DFT results

At the scalar-relativistic r2SCAN level, the Fe + Ta system (two neutral atoms in free space) (lowest electronic state found, spin-unrestricted) shows an expectation value of the total spin-squared operator S² at r = 1.3 Å of 0.76, an expectation value of the total spin-squared operator S² at r = 1.4 Å of 0.76, an expectation value of the total spin-squared operator S² at r = 1.5 Å of 0.76, an expectation value of the total spin-squared operator S² at r = 1.6 Å of 0.76 and an expectation value of the total spin-squared operator S² at r = 1.8 Å of 1.49. According to scalar-relativistic r2SCAN, an isolated pair of neutral Ti and Br atoms (lowest electronic state found, spin-unrestricted) has an expectation value of the total spin-squared operator S² at r = 0.6 Å of 0.75, an expectation value of the total spin-squared operator S² at r = 0.7 Å of 0.75, an expectation value of the total spin-squared operator S² at r = 0.8 Å of 0.75, an expectation value of the total spin-squared operator S² at r = 0.9 Å of 0.75, an expectation value of the total spin-squared operator S² at r = 1 Å of 8.76 and an expectation value of the total spin-squared operator S² at r = 1.1 Å of 8.76. According to scalar-relativistic r2SCAN, the Cl + Nb system (two neutral atoms in free space) (lowest electronic state found, spin-unrestricted) has an expectation value of the total spin-squared operator S² at r = 0.6 Å of 2.00, an expectation value of the total spin-squared operator S² at r = 0.7 Å of 2.00, an expectation value of the total spin-squared operator S² at r = 0.8 Å of 2.01, an expectation value of the total spin-squared operator S² at r = 0.9 Å of 2.01, an expectation value of the total spin-squared operator S² at r = 1 Å of 0.00 and an expectation value of the total spin-squared operator S² at r = 1.1 Å of 2.01. At the scalar-relativistic r2SCAN level, the Si + Br system (two neutral atoms in free space) (lowest electronic state found, spin-unrestricted) shows an expectation value of the total spin-squared operator S² at r = 1.1 Å of 0.77, an expectation value of the total spin-squared operator S² at r = 1.2 Å of 0.76, an expectation value of the total spin-squared operator S² at r = 1.3 Å of 0.76, an expectation value of the total spin-squared operator S² at r = 1.4 Å of 0.76, an expectation value of the total spin-squared operator S² at r = 1.5 Å of 0.76 and an expectation value of the total spin-squared operator S² at r = 1.6 Å of 0.76. According to scalar-relativistic r2SCAN, the F + I system (two neutral atoms in free space) (lowest electronic state found, spin-unrestricted) has an expectation value of the total spin-squared operator S² at r = 0.2 Å of 2.00, an expectation value of the total spin-squared operator S² at r = 0.25 Å of 2.00, an expectation value of the total spin-squared operator S² at r = 0.3 Å of 0.00, an expectation value of the total spin-squared operator S² at r = 0.35 Å of 0.00, an expectation value of the total spin-squared operator S² at r = 0.4 Å of 0.00 and an expectation value of the total spin-squared operator S² at r = 0.45 Å of 0.00. According to scalar-relativistic r2SCAN, the Ge + Nb system (two neutral atoms in free space) (lowest electronic state found, spin-unrestricted) has an expectation value of the total spin-squared operator S² at r = 2.2 Å of 4.03. According to scalar-relativistic r2SCAN, the Ne + Mg system (two neutral atoms in free space) (lowest electronic state found, spin-unrestricted) has an expectation value of the total spin-squared operator S² at r = 0.35 Å of 2.03, an expectation value of the total spin-squared operator S² at r = 0.4 Å of 2.03, an expectation value of the total spin-squared operator S² at r = 0.45 Å of 2.03, an expectation value of the total spin-squared operator S² at r = 0.5 Å of 2.03, an expectation value of the total spin-squared operator S² at r = 0.6 Å of 2.02 and an expectation value of the total spin-squared operator S² at r = 0.7 Å of 2.02. At the scalar-relativistic r2SCAN level, the Co + Pb system (two neutral atoms in free space) (lowest electronic state found, spin-unrestricted) shows an expectation value of the total spin-squared operator S² at r = 0.35 Å of 3.76, an expectation value of the total spin-squared operator S² at r = 0.4 Å of 3.76, an expectation value of the total spin-squared operator S² at r = 0.45 Å of 0.76, an expectation value of the total spin-squared operator S² at r = 0.5 Å of 0.76, an expectation value of the total spin-squared operator S² at r = 0.6 Å of 0.76 and an expectation value of the total spin-squared operator S² at r = 0.7 Å of 0.76. At the scalar-relativistic r2SCAN level, the Cd + Hg system (two neutral atoms in free space) (lowest electronic state found, spin-unrestricted) shows an expectation value of the total spin-squared operator S² at r = 1.5 Å of 2.01, an expectation value of the total spin-squared operator S² at r = 1.6 Å of 0.00, an expectation value of the total spin-squared operator S² at r = 1.8 Å of 0.00, an expectation value of the total spin-squared operator S² at r = 2 Å of 0.00, an expectation value of the total spin-squared operator S² at r = 2.2 Å of 0.00 and an expectation value of the total spin-squared operator S² at r = 2.4 Å of 0.00. According to scalar-relativistic r2SCAN, an isolated pair of neutral B and Ne atoms (lowest electronic state found, spin-unrestricted) has an expectation value of the total spin-squared operator S² at r = 1.2 Å of 0.76, an expectation value of the total spin-squared operator S² at r = 1.3 Å of 0.76, an expectation value of the total spin-squared operator S² at r = 1.4 Å of 0.76, an expectation value of the total spin-squared operator S² at r = 1.5 Å of 0.76, an expectation value of the total spin-squared operator S² at r = 1.6 Å of 0.76 and an expectation value of the total spin-squared operator S² at r = 1.8 Å of 0.76. At the scalar-relativistic r2SCAN level, the Ga + Ge system (two neutral atoms in free space) (lowest electronic state found, spin-unrestricted) shows an expectation value of the total spin-squared operator S² at r = 0.25 Å of 0.75, an expectation value of the total spin-squared operator S² at r = 0.3 Å of 0.75, an expectation value of the total spin-squared operator S² at r = 0.35 Å of 0.75, an expectation value of the total spin-squared operator S² at r = 0.4 Å of 0.75, an expectation value of the total spin-squared operator S² at r = 0.45 Å of 8.75 and an expectation value of the total spin-squared operator S² at r = 0.5 Å of 0.76. At the scalar-relativistic r2SCAN level, the Cu + As system (two neutral atoms in free space) (lowest electronic state found, spin-unrestricted) shows an expectation value of the total spin-squared operator S² at r = 0.6 Å of 0.00, an expectation value of the total spin-squared operator S² at r = 0.7 Å of 0.00, an expectation value of the total spin-squared operator S² at r = 0.8 Å of 0.00, an expectation value of the total spin-squared operator S² at r = 0.9 Å of 0.00, an expectation value of the total spin-squared operator S² at r = 1 Å of 2.01 and an expectation value of the total spin-squared operator S² at r = 1.1 Å of 2.01.